r2SCAN meta-GGA gives Mn2CoIr (No. 119) a magnitude of the spin contribution to the manganese magnetic moment in the presence of SOC of 3.53 μB, a magnitude of the spin contribution to the cobalt magnetic moment in the presence of SOC of 1.88 μB, a magnitude of the spin contribution to the iridium magnetic moment in the presence of SOC of 0.34 μB and a spin contribution to the total magnetic moment with SOC of 2.00 μB per formula unit. r2SCAN meta-GGA gives ErBi2O4I (P4/mmm) a Bi–O nearest-neighbor distance of 2.23 angstrom, an Er–O nearest-neighbor distance of 2.37 angstrom and a Bi–I nearest-neighbor distance of 3.64 angstrom. r2SCAN meta-GGA predicts that V3Ni12Al (No. 123) has a mean Bader basin volume V_Bader of V of 9.1 Å^3, a mean Bader basin volume V_Bader of Ni of 11.9 Å^3 and a mean Bader basin volume V_Bader of Al of 5.2 Å^3. r2SCAN meta-GGA predicts that SrPd4Sn2 (No. 140) (remark: metallic, and in good metals electrons carry most of the heat) has a ratio of bulk modulus to shear modulus of 4.63, a longitudinal sound velocity v_L of 4.00 km s⁻¹, a transverse elastic wave velocity v_t of 1.64 km s⁻¹, an average sound velocity of 1.85 km s⁻¹, a θ_D of 203 K and a lower limit of lattice thermal conductivity of 0.55 W m⁻¹ K⁻¹. r2SCAN+rVV10 predicts that C12H22Er2O23 (No. 1) has a C44 of 13.5 GPa, a C55 of 15.6 GPa, a C66 of 19.9 GPa, a C14 of 1.9 GPa, a C15 of 3.3 GPa and a C16 of 0.2 GPa. r2SCAN meta-GGA predicts that CoSn4 (No. 123) has an elastic shear modulus of 41.2 GPa, a Young's modulus E of 103 GPa, a lateral contraction ratio ν of 0.25, a calculated density of 7.64 g/cm^3, an inverse volume compressibility of 68.7 GPa and an A^U of 0.56. r2SCAN+U predicts that Ca2CrAsO6 (No. 11) has a V_zz(Cr) of -8.34 ×10²¹ V/m², an asymmetry parameter η of the Cr EFG tensor of 0.01, a magnitude of the Cr quadrupole coupling constant of 30.2 MHz, a position of the highest-frequency peak in the chromium NQR spectrum of 15.1 MHz, a V_zz(As) of 12.4 ×10²¹ V/m² and an asymmetry parameter η of the As EFG tensor of 0.03. r2SCAN meta-GGA gives Zn2GeO4 (No. 148) a 2p-projected electron count per O site in the occupied bands of 5.2 and a DOS-weighted average of E − E_VBM over occupied O 2p states of -2.58 eV. r2SCAN meta-GGA gives Nb2VMo3 (P4/mmm) a formation energy of -0.1 eV per atom. r2SCAN meta-GGA gives Ba2InGa4Al3 (No. 115) a bare Drude plasma energy of 4.24 eV, an unscreened plasma energy (minimum over polarisation directions) of 2.29 eV, a lowest-energy plasmon of 11.77 eV, a solar absorptance of an opaque sample of 39 %, a T_lum (film thickness 10 nm) of 14 % and a width of the hyperbolic region of 0.00 eV. r2SCAN meta-GGA predicts that Rb2AlF5 (No. 123) has an average volume per atom of 18 Å3/atom. HSE06 hybrid DFT gives NaAcPdO3 (No. 71) a calculated minimum direct band gap of 2.25 eV, a calculated band gap in the presence of spin-orbit coupling of 1.75 eV and a calculated minimum vertical band gap in the presence of SOC of 2.27 eV.